DFT results

## CaAg2Cu9 (C2/m, monoclinic), neutral silver vacancy defect (Vac_Ag), cell size N_atoms = 36
HSE06 results
DOS near EF (about ±0.4 eV): 0.265 states/eV per atom

## Bi2AsTe (R-3m, rhombohedral)
PBEsol results
DOS near EF (about ±0.4 eV): 0.512 states/eV per atom

## Ti3TaN (Pm-3m), neutral N vacancy, 40-atom cell
r2SCAN+D3(BJ) results
DOS near EF (about ±0.4 eV): 0.658 states/eV per atom

## TiIr2Co3Al2 (P-4m2, tetragonal), neutral aluminum-on-cobalt antisite (Al_Co) (8-fold site), cell size N_atoms = 32
PBEsol results
DOS near EF (about ±0.4 eV): 0.667 states/eV per atom
spin polarisation near the Fermi level: -29.43 %
net spin magnetisation per cell: 11.07 μ_B
largest on-site spin moment: 1.408 μ_B

## Hf4Ir3Cu (I4/mmm)
HISS results
DOS near EF (about ±0.4 eV): 0.373 states/eV per atom

## La6AsP2Se3 (C2/m, monoclinic), neutral native arsenic interstitial (As_i), cell size N_atoms = 36
PBEsol results
DOS near EF (about ±0.4 eV): 0.384 states/eV per atom

## Ta4Nb3VC8 (P2/m), neutral V-on-Nb antisite (site 1 of 2), 32-atom cell
PBEsol results
DOS near EF (about ±0.4 eV): 0.385 states/eV per atom

## MnSnSb2O8 (Cmmm, orthorhombic), neutral manganese-on-antimony antisite (Mn_Sb), cell size N_atoms = 24
r2SCAN results
remark: not the ground state
DOS near EF (about ±0.4 eV): 0.143 states/eV per atom
spin polarisation near the Fermi level: 99.17 %
net spin magnetisation per cell: 12 μ_B
largest on-site spin moment: 3.973 μ_B

## Ge3Te4 (R-3m, rhombohedral), lead incorporated on the germanium sublattice (Pb_Ge) (site 1 of 2), substituted fraction x = 1/12
rev-vdW-DF2 results
DOS near EF (about ±0.4 eV): 0.558 states/eV per atom

## YRh3Cu2 (P6/mmm, hexagonal), neutral yttrium vacancy defect (Vac_Y), cell size N_atoms = 36
HSE06 results
DOS near EF (about ±0.4 eV): 0.698 states/eV per atom

## Ta4AlSi (P4/mcc, tetragonal)
r2SCAN results
DOS near EF (about ±0.4 eV): 0.549 states/eV per atom

## Ti3AgCu4 (Pmm2, orthorhombic), gold incorporated on the silver sublattice (Au_Ag), substituted fraction x = 1/4
SG4 results
DOS near EF (about ±0.4 eV): 0.828 states/eV per atom

## Co4Ga (I4/m, tetragonal)
r2SCAN results
DOS near EF (about ±0.4 eV): 0.728 states/eV per atom
spin polarisation near the Fermi level: -58.40 %
largest on-site spin moment: 1.776 μ_B

## La7Bi3N2 (I4/mmm, tetragonal), neutral bismuth vacancy defect (Vac_Bi) (12-fold site), cell size N_atoms = 24
WC results
DOS near EF (about ±0.4 eV): 0.894 states/eV per atom

## Ti6Al7 (R-3m), Ge substituting for Al (6-fold site), 1 in 28
HSE06 results
DOS near EF (about ±0.4 eV): 0.379 states/eV per atom

## C14 Laves phase TaCo2
HSE06 results
DOS near EF (about ±0.4 eV): 0.436 states/eV per atom
spin polarisation near the Fermi level: 8.33 %
largest on-site spin moment: 2.211 μ_B